| Compound | Theory | Remark | Result |
|---|---|---|---|
| single N adatom on the Rh(111) surface | RPBE | the same calculation in r2SCAN+rVV10 missed its lab check on barriers | Ed (hopping, easiest direction) 0.674 eV |
| a single Mo adatom on Al(111) with Cu in a quarter of its top layer | RPBE | not checked against measurements; the adatom is metastable, as it's lower once it enters or rearranges the surface; it may sink or react before it hops; the adatom is partly embedded, or the surface buckles under it; functionals disagree on its spin; the added element's arrangement is assumed | Ed (hopping, easiest direction) 1.116 eV; surface exchange barrier 0.045 eV |
| single Co adatom on Cu(111) with Sb in a quarter of its top layer | RPBE | not checked against measurements; the added element's arrangement is assumed | Ed (hopping, easiest direction) 0.270 eV; surface exchange barrier 0.468 eV |
| a single Sb adatom on Si(111), with one F on each top Si atom | r²SCAN+rVV10 | this method missed its lab check on barriers; the adatom is metastable, as it's lower once it enters or rearranges the surface; an idealized termination | Ed (hopping, easiest direction) 0.011 eV |
| a single Mn adatom on Pt(111) | r²SCAN+rVV10 | this method missed its lab check on barriers | Ed (hopping, easiest direction) 0.156 eV |